Calculations on gaseous Ga(CH2SiMe3)Cl2⁻ (doublet, anion of: dichloro(trimethylsilylmethyl)gallium) with ωB97X-D3(BJ) yield a Hirshfeld spin population on each Cl atom of 0.08.

Calculations on slip by 1/2[1-10] on (110) in CdS (F-43m) with HSE06 on r²SCAN geometries (remark: not checked against measurements) yield a unstable stacking fault energy (also relaxed sideways) of 714 mJ/m².

Calculations on AlH(CH₃)₂I on Al-terminated θ-CuAl₂(001) with RPBE//rev-vdW-DF2 (remark: the same calculation in rev-vdW-DF2 missed its lab check) yield a formation energy (against Al(s), CH4(g), HI(g) and H2(g)) of -0.55 eV.

Calculations on the gas-phase dissociative electron attachment e⁻ + GeF4(SMe2) → GeF3(SMe2) + F⁻ with PBE0-D3(BJ)//ωB97X-D3(BJ) (remark: not checked against measurements) yield a thermochemical threshold energy at 0 K of 1.63 eV.

Calculations on the elementary step SiHF* + * → SiF* + H* on Rh(211) with rev-vdW-DF2 yield a Si-H distance in the transition state (breaking bond) of 2.05 Å, a magnitude of the transition state's imaginary frequency (rigid slab) of 576 cm-1, a net Bader charge on the adsorbate in the transition state of 0.51 e and a zero-point correction to the forward barrier of 0.02 eV.

Calculations on a free-standing (011) slab of polar orthorhombic (Pca21) Hf₀.₅Zr₀.₅O₂ with 12 cation layers (polar direction c, Hf/Zr/Hf/Zr plane sequence, per 37 Å² cell the positive face gains 1 F⁻ and the negative face has as many O replaced with F) with one-shot HSE06 on r²SCAN+rVV10 orbitals and geometries (remark: not checked against measurements; rough, as the bare film leaves this phase) yield an energy change from the bare film (per pair of charges put on the faces, taking up HF and giving off H2O, negative if favorable) of -2.216 eV.

Calculations on a single C adatom on bare β-Mo2N(001) with rev-vdW-DF2 (remark: the same calculation in r2SCAN+rVV10 missed its lab check on barriers) yield a hopping diffusion barrier in the easiest direction of 2.558 eV.

With CCSD(T)//ωB97X-D3(BJ), we obtain for the gas-phase ion-pair formation e⁻ + Re(O)Me → ReMe⁺ + O⁻ + e⁻ (remark: not checked against measurements; some of this molecule's thresholds have a large triples correction; includes a large, rough spin-orbit shift) a thermochemical threshold energy at 0 K of 12.14 eV.